Crystal & Case & Method & Remark & Bond length Cl-Ti [Å] & Height above the adsorbate-free surface's top heavy atom [Å] \\
\hline
clean GaAs(110) slab & Cl atom (in Cl3Ti; bonded to Ti; one of 3 alike) of the adsorbed product of the step TiCl4 → TiCl3* + Cl*, adsorbate coverage of 0.74 per nm² & r2SCAN+rVV10 & the product may have lower forms & 2.21 & 1.6 \\